{"compound": "Cr₃GaC₂", "space_group": "P6₃/mmc, no. 194", "system": "+1% uniaxial deformation along [11-20]", "method": "HSEsol", "calculated band gap [eV]": 0.00}
{"compound": "Ba₂SrIn₂As₄", "space_group": "C2/m, no. 12", "system": "(001) biaxial strain, ε = +0.8%", "method": "TASK", "calculated band gap [eV]": 0.78}
{"compound": "α-quartz SiO2", "space_group": "P3221", "observed": "band gap = 9.0 eV (quartz, approximate)", "method": "HSE06@PBE", "calculated band gap [eV]": 7.67}
{"compound": "Ti₂ZrSnS₈", "space_group": "P2/m, no. 10", "system": "constrained to the Hf₂ZrSnS₈ lattice", "method": "r2SCAN+rVV10", "calculated band gap [eV]": 0.34}